At the r²SCAN level, Y-doped wurtzite Al0.75Sc0.25N with Y on 16.7% of cation sites ((0001) film at 0% biaxial strain, one quasi-random Al28Sc12Y8N48 cell) (remark: the same calculation in HSE06 missed its lab check) shows a calculated band gap (counting any defect levels) of 3.38 eV.
At the LDA level, scandium-doped bulk GaN in the graphite-like hexagonal phase (sheets held planar, 25% doping on a cation basis, dopants filling neighboring sheets one by one) (stress-free, Ga36Sc12N48 cell) (remark: the same calculation in HSE06 missed its lab check) shows a calculated band gap (counting any defect levels) of 1.32 eV.
According to r²SCAN, Gd,Ga-codoped m-ZrO2 (P21/c), 3.12% Gd and 3.12% Ga per cation site, compensating V_O on 1.56% of O sites (stress-free, one quasi-random Zr30GdGaO63 cell) (remark: not checked against measurements; 4f levels left out) has a calculated band gap (counting any defect levels) of 4.17 eV.
At the HSE06 on r2SCAN+rVV10 geometries level, ZrO2 + 6.25 at.% Ge (cation basis), orthorhombic Pbca, antipolar (clamped to the polar phase's (001) plane at -2% biaxial strain, in its own lowest orientation, one quasi-random Zr30Ge2O64 cell) (remark: not checked against measurements) shows a calculated band gap (counting any defect levels) of 5.01 eV.
At the HSE06 on r2SCAN+rVV10 geometries level, wurtzite AlN doped with Ge (6.25% of cation sites), charge-compensated by cation vacancies (2.08% of cation sites) (stress-free, one quasi-random Al44Ge3N48 cell) (remark: this method missed its lab check) shows a calculated band gap (counting any defect levels) of 3.96 eV.
At the LDA level, (Lu, Ta) co-doped anatase TiO2 (1 Lu_Ti + 1 Ta_Ti in 8 f.u.) (lowest arrangement found, stress-free, space group P-4) (remark: not checked against measurements; 4f levels left out) shows a calculated band gap of 2.04 eV.
According to PBEsol, (Zn, Ti) co-doped layered hexagonal GaN with 25% Zn and 25% Ti on the cation sites, layers held flat (stress-free, one quasi-random Ga24Zn12Ti12N48 cell) (remark: the same calculation in HSE06 missed its lab check) has a calculated band gap (counting any defect levels) of 0.75 eV.
At the r²SCAN level, rocksalt-structured GaN with 33.3% of its cation sites taken by Zn and 16.7% by Ta (stress-free, one quasi-random Ga24Zn16Ta8N48 cell) (remark: the same calculation in HSE06 missed its lab check) shows a calculated band gap (counting any defect levels) of 1.72 eV.